At the DFT (r2SCAN) level, P6_3mc ZnO with a substitutional Si_Zn concentration of 8.8×10²⁰ cm⁻³ (2.08% of Zn sites) (neutral dopants arranged periodically, fixed undoped r2SCAN cell, without spin-orbit interaction) (remark: the same calculation in HSE06 missed its lab check) shows an optical effective mass along c (undoped host with as many electrons in rigid bands) of 0.509 m_e and an optical effective mass perpendicular to c (undoped host with as many electrons in rigid bands) of 0.530 m_e. According to DFT (r2SCAN), Br-substituted SnO2 (P42/mnm, O-site dopant fraction x = 2.08%, N_Br = 1.1×10²¹ cm⁻³) (periodic array of neutral dopants, at the undoped r2SCAN lattice, site symmetry m, no spin-orbit coupling) (remark: the same calculation in HSE06 missed its lab check; another form is close in energy, and other methods may prefer it) has an optical effective mass along c (undoped host with as many electrons in rigid bands) of 0.356 m_e and an optical effective mass perpendicular to c (undoped host with as many electrons in rigid bands) of 0.435 m_e. At the HSE06 on r²SCAN geometries level, heavily hydrogen-doped SnO2 (P42/mnm) with 1.56% oxygen-site substitution (8.6×10²⁰ cm⁻³) (neutral dopants arranged periodically, fixed undoped r2SCAN cell, without spin-orbit interaction) (remark: this method missed its lab check) shows an optical effective mass along c (undoped host with as many electrons in rigid bands) of 0.316 m_e and an optical effective mass perpendicular to c (undoped host with as many electrons in rigid bands) of 0.389 m_e. At the HSE06 on r²SCAN geometries level, InGaZnO4 (R3m) with Zr on 11.1% of the Zn sites (1.4×10²¹ cm⁻³) (crystal with Ga and Zn in separate layers, periodic array of neutral dopants, at the undoped r2SCAN lattice, no spin-orbit coupling) (remark: this method missed its lab check) shows an optical effective mass along c (undoped host with as many electrons in rigid bands) of 1.05 m_e and an optical effective mass perpendicular to c (undoped host with as many electrons in rigid bands) of 0.514 m_e. According to LAK on r²SCAN geometries, 4H-SiC (P63mc) with B on 2.08% of the Si sites (1.0×10²¹ cm⁻³) (periodic array of neutral dopants, site beside 4 C (hexagonal), at the undoped r2SCAN lattice, site symmetry 3m, no spin-orbit coupling) (remark: the same calculation in HSE06 missed its lab check; another form is close in energy, and other methods may prefer it) has an optical effective mass along c (undoped host with as many holes in rigid bands) of 0.988 m_e and an optical effective mass perpendicular to c (undoped host with as many holes in rigid bands) of 1.11 m_e. According to DFT (r2SCAN), Si-doped ZnO (P63mc, 6.25% of Zn sites substituted, 2.6×10²¹ cm⁻³) (neutral dopants arranged periodically, fixed undoped r2SCAN cell, without spin-orbit interaction) (remark: the same calculation in HSE06 missed its lab check) has an optical effective mass along c (undoped host with as many electrons in rigid bands) of 0.676 m_e and an optical effective mass perpendicular to c (undoped host with as many electrons in rigid bands) of 0.722 m_e. At the TASK on r²SCAN geometries level, P6_3mc ZnO with a substitutional Nb_Zn concentration of 8.8×10²⁰ cm⁻³ (2.08% of Zn sites) (periodic array of neutral dopants, at the undoped r2SCAN lattice, site symmetry m, no spin-orbit coupling) (remark: the same calculation in HSE06 missed its lab check; another form is close in energy, and other methods may prefer it; dopant states pin the Fermi level, so the carrier count is an estimate) shows an optical effective mass along c (undoped host with as many electrons in rigid bands) of 0.468 m_e and an optical effective mass perpendicular to c (undoped host with as many electrons in rigid bands) of 0.490 m_e. At the DFT (r2SCAN) level, 4H-SiC (P63mc) doped with gallium to 1.0×10²¹ cm⁻³ (2.08% of the silicon sites) (neutral dopant in a periodic supercell, hexagonal site with 4 C neighbors, undoped r2SCAN lattice parameters, 3m site symmetry, without SOC) (remark: the same calculation in HSE06 missed its lab check; another form is close in energy, and other methods may prefer it) shows an optical effective mass along c (undoped host with as many holes in rigid bands) of 1.02 m_e and an optical effective mass perpendicular to c (undoped host with as many holes in rigid bands) of 1.11 m_e. According to TASK on r²SCAN geometries, Si3Ge (P-4m2) with Al on 3.12% of the Ge sites (3.8×10²⁰ cm⁻³) (ordered alloy, periodic array of neutral dopants, at the undoped r2SCAN lattice, no spin-orbit coupling) (remark: the same calculation in HSE06 missed its lab check) has an optical effective mass along c (undoped host with as many holes in rigid bands) of 0.293 m_e and an optical effective mass perpendicular to c (undoped host with as many holes in rigid bands) of 0.296 m_e. According to LAK on r²SCAN geometries, Zr-doped ZnO (P63mc, 6.25% of Zn sites substituted, 2.6×10²¹ cm⁻³) (neutral dopants arranged periodically, fixed undoped r2SCAN cell, without spin-orbit interaction) (remark: the same calculation in HSE06 missed its lab check) has an optical effective mass along c (undoped host with as many electrons in rigid bands) of 0.669 m_e and an optical effective mass perpendicular to c (undoped host with as many electrons in rigid bands) of 0.711 m_e. At the DFT (r2SCAN) level, Al-doped ZnO (P63mc, 6.25% of Zn sites substituted, 2.6×10²¹ cm⁻³) (neutral dopants arranged periodically, fixed undoped r2SCAN cell, without spin-orbit interaction) (remark: the same calculation in HSE06 missed its lab check) shows an optical effective mass along c (undoped host with as many electrons in rigid bands) of 0.570 m_e and an optical effective mass perpendicular to c (undoped host with as many electrons in rigid bands) of 0.592 m_e. At the LAK on r²SCAN geometries level, Bi-substituted Si3Ge (P-4m2, 2.08% of Ge atoms replaced, dopant density 2.5×10²⁰ cm⁻³) (ordered alloy, neutral dopants in a periodic supercell, undoped r2SCAN lattice parameters, without SOC) (remark: the same calculation in HSE06 missed its lab check) shows an optical effective mass along c (undoped host with as many electrons in rigid bands) of 0.359 m_e and an optical effective mass perpendicular to c (undoped host with as many electrons in rigid bands) of 0.515 m_e. According to LAK on r²SCAN geometries, InGaZnO4 (space group R3m) with 6.25% Sb substitution on the Zn sublattice (7.7×10²⁰ cm⁻³) (crystalline, Ga and Zn in distinct layers, ordered neutral dopants, lattice constants fixed at pristine r2SCAN values, dopant site symmetry m, SOC neglected) (remark: the same calculation in HSE06 missed its lab check) has an optical effective mass along c (undoped host with as many electrons in rigid bands) of 0.400 m_e and an optical effective mass perpendicular to c (undoped host with as many electrons in rigid bands) of 0.391 m_e. According to HSE06 on r²SCAN geometries, R3m InGaZnO4 with 25% of the Ga atoms replaced by W (3.1×10²¹ cm⁻³) (crystalline, Ga and Zn in distinct layers, ordered neutral dopants, lattice constants fixed at pristine r2SCAN values, dopant site symmetry m, SOC neglected) (remark: this method missed its lab check; another form is close in energy, and other methods may prefer it; dopant states pin the Fermi level, so the carrier count is an estimate) has an optical effective mass along c (undoped host with as many electrons in rigid bands) of 0.338 m_e and an optical effective mass perpendicular to c (undoped host with as many electrons in rigid bands) of 0.329 m_e. According to r²SCAN on r²SCAN+rVV10 geometries, 2H-MoSe2 (P63/mmc) with Cl on 6.25% of the Se sites (2.0×10²¹ cm⁻³) (bulk layered crystal, periodic array of neutral dopants, at the undoped r2SCAN+rVV10 lattice, no spin-orbit coupling) (remark: the same calculation in HSE06 missed its lab check) has an optical effective mass along c (undoped host with as many electrons in rigid bands) of 0.777 m_e and an optical effective mass perpendicular to c (undoped host with as many electrons in rigid bands) of 0.782 m_e. At the HSE06 on r²SCAN+rVV10 geometries level, hexagonal 2H-MoS2 (P63/mmc) with S sites 2.08% occupied by P (7.7×10²⁰ dopants/cm³) (ordered uncharged dopants in a bulk layered crystal, r2SCAN+rVV10-optimized lattice of the undoped material, spin-orbit effects ignored) (remark: this method missed its lab check) shows an optical effective mass along c (undoped host with as many holes in rigid bands) of 0.991 m_e and an optical effective mass perpendicular to c (undoped host with as many holes in rigid bands) of 0.732 m_e.